{"compound": "GaAlNAs", "space_group": "P3m1", "system": "-3% biaxial strain in the (0001) plane, other dimensions held", "method": "PBE+D3", "average electron speed at the Fermi level [10⁵ m/s]": 3.912, "E_strain [meV per atom]": 20.87, "average in-plane stress (tensile positive) [GPa]": -7.054}
{"compound": "zirconium mononitride", "space_group": "P6_3/mmc", "system": "-1% uniaxial strain along [0001]", "method": "LDA", "remark": "doubtful", "average electron speed at the Fermi level [10⁵ m/s]": 4.759}
{"compound": "ordered Si0.5Ge0.5", "space_group": "P6_3/mmc", "method": "PBEsol", "average electron speed at the Fermi level [10⁵ m/s]": 11.36, "Hill-averaged shear modulus GH [GPa]": 27.79, "isotropic Young's modulus in the Voigt–Reuss–Hill (VRH) scheme [GPa]": 74.92, "energy difference ΔE with respect to the Pmma phase [meV per atom]": 257.4}
{"compound": "SnGe", "space_group": "C2/m", "system": "+4.5% biaxial strain in the (010) plane", "method": "PBE", "remark": "doubtful", "average electron speed at the Fermi level [10⁵ m/s]": 8.922}
{"compound": "AuSbSn2", "space_group": "P-3m1", "method": "PBEsol", "remark": "doubtful", "average electron speed at the Fermi level [10⁵ m/s]": 9.673}
{"compound": "InTlNP", "space_group": "R3m", "method": "PBE+D3(BJ)", "remark": "doubtful", "average electron speed at the Fermi level [10⁵ m/s]": 3.892}
{"compound": "InAu", "space_group": "Pm-3m", "method": "PBE", "remark": "doubtful", "average electron speed at the Fermi level [10⁵ m/s]": 10.09}
{"compound": "WMoNi2", "space_group": "Pmm2", "system": "+1.6% biaxial strain in the (100) plane", "method": "LDA", "remark": "doubtful", "average electron speed at the Fermi level [10⁵ m/s]": 3.272}
{"compound": "ordered SnS0.5Te0.5", "space_group": "Pm", "system": "on the lattice of Ge2STe", "method": "PBEsol", "remark": "doubtful", "average electron speed at the Fermi level [10⁵ m/s]": 4.615}
{"compound": "CsCl-type AgLi", "method": "PBEsol", "remark": "doubtful", "average electron speed at the Fermi level [10⁵ m/s]": 9.955}
{"compound": "alpha-aluminium", "method": "r2SCAN", "remark": "doubtful", "average electron speed at the Fermi level [10⁵ m/s]": 15.29}
{"compound": "4H-elemental silver", "system": "started as P63/mmc", "method": "r2SCAN", "remark": "doubtful", "average electron speed at the Fermi level [10⁵ m/s]": 14.39}
{"compound": "hexagonal close-packed rhenium", "system": "+1.5% biaxial strain in the (0001) plane", "method": "PBEsol", "remark": "doubtful", "average electron speed at the Fermi level [10⁵ m/s]": 4.677}
{"compound": "GaTbAs", "space_group": "P-6m2", "method": "LDA", "average electron speed at the Fermi level [10⁵ m/s]": 1.389, "spin polarisation of the electronic states near the Fermi level [%]": -75.02, "highest spin moment of any atom [μ_B]": 6.424}
{"compound": "hcp palladium", "method": "PW91", "average electron speed at the Fermi level [10⁵ m/s]": 2.361}
{"compound": "NiPtCoFe", "space_group": "Pmmm", "system": "+0.8% uniaxial strain along [001]", "method": "PBE", "remark": "doubtful", "average electron speed at the Fermi level [10⁵ m/s]": 3.548}
{"compound": "bcc gold", "method": "PBE", "average electron speed at the Fermi level [10⁵ m/s]": 14.11}
{"compound": "GaInNSb", "space_group": "R3m", "system": "-1% biaxial strain in the (0001) plane", "method": "r2SCAN+D3(BJ)", "remark": "doubtful", "average electron speed at the Fermi level [10⁵ m/s]": 5.214}
{"compound": "TaSi", "space_group": "P6_3/mmc", "system": "at 3 GPa", "method": "PBE", "remark": "doubtful", "average electron speed at the Fermi level [10⁵ m/s]": 3.857}
{"compound": "FeCo", "space_group": "R-3m", "system": "-0.75% uniaxial strain along [0001]", "method": "PBEsol", "average electron speed at the Fermi level [10⁵ m/s]": 2.701, "highest spin moment of any atom [μ_B]": 2.370, "E_strain [meV per atom]": 0.583, "uniaxial stress (tension positive) [GPa]": -2.129, "expt.": "unstrained FeCo (ordered CsCl type, Pm-3m): ordered moment 3.05 μB (for Fe, approximate)"}
{"compound": "CuPtTa2", "space_group": "P4/mmm", "method": "PBE", "remark": "doubtful", "average electron speed at the Fermi level [10⁵ m/s]": 3.665}
{"compound": "anti-CdI2-type ditantalum carbide", "method": "PBEsol", "remark": "doubtful", "average electron speed at the Fermi level [10⁵ m/s]": 4.005}
{"compound": "AuAsO2", "space_group": "P4mm", "method": "PBE", "average electron speed at the Fermi level [10⁵ m/s]": 2.915}
{"compound": "NiAs-type manganese(II) telluride", "method": "PBE", "average electron speed at the Fermi level [10⁵ m/s]": 2.884, "highest spin moment of any atom [μ_B]": 3.859, "expt.": "ordered moment 5 μB (NiAs type, for Mn)"}